{"compound": "PtAsCu6", "space_group": "Fm-3m", "method": "DFT (r2SCAN)", "formation enthalpy [eV/atom]": 0.0}
{"compound": "BN2Sc", "space_group": "#123", "method": "DFT (PBE)", "remark": "without LO-TO splitting", "top zone-centre optical mode [cm^-1]": 693}
{"compound": "L12 AgPt3", "space_group": "Pm-3m", "system": "-4.5% uniaxial strain along [001], other dimensions held", "method": "DFT (PBE)", "density of electronic states g(E) within roughly 0.2 eV on either side of the Fermi level [states/eV per atom]": 0.893, "average electron speed at the Fermi level [10⁵ m/s]": 4.249, "E_strain [meV/atom]": 28.72, "applied uniaxial stress (σ > 0 for tension) [GPa]": -13.40}
{"compound": "LiRb5Se3", "space_group": "#189", "system": "at p = 2 GPa", "method": "DFT (LDA)", "cell volume per atom [Å³ per atom]": 31}
{"compound": "SeSn2Te", "space_group": "#123", "system": "biaxially strained by +2.25% in the (100) plane, cell otherwise fixed", "method": "DFT (r2SCAN)", "E_strain [meV/atom]": 9.832, "avg. in-plane stress (+ = tension) [GPa]": 2.212}
{"compound": "LaYCo4P4", "space_group": "C2/m", "method": "DFT (PBE)", "shortest Co nearest-neighbour distance [Å]": 2.221, "first-shell Co bond distance (max.) [Å]": 2.303}
{"compound": "Hg2Te3Zn", "space_group": "#5", "method": "r2SCAN+D3(BJ)", "CBM effective mass [m_0]": 0.24}
{"compound": "ReS3SnTe", "space_group": "#156", "method": "PBE+D3(BJ)", "formation enthalpy [eV/atom]": -0.2}
{"compound": "CdI2-type HfS2", "system": "+2.25% shear deformation between [1-100] and [11-20]", "method": "optB88-vdW", "E_strain [meV/atom]": 2.070, "shear stress σs [GPa]": 1.320}
{"compound": "CdSiCS", "space_group": "P3m1", "system": "-1.5% uniaxial strain along [0001]", "method": "SevenNet-0 (machine-learned potential)", "lowest optical phonon frequency at Γ (imaginary shown as negative) [cm^-1]": 95.66}
{"compound": "Bi4PbTe7", "space_group": "#164", "experiment": "formation enthalpy -253 kJ/mol (298 K)", "method": "MACE-MPA-0 (machine-learned potential)", "remark": "doubtful: it includes the strain energy of another functional's geometry", "formation enthalpy [eV/atom]": -0.3}
{"compound": "AsMn3Ni", "space_group": "#123", "method": "PET-OMat-S (machine-learned potential)", "remark": "not the ground state", "lowest optical phonon frequency at Γ (imaginary shown as negative) [cm^-1]": -146.5}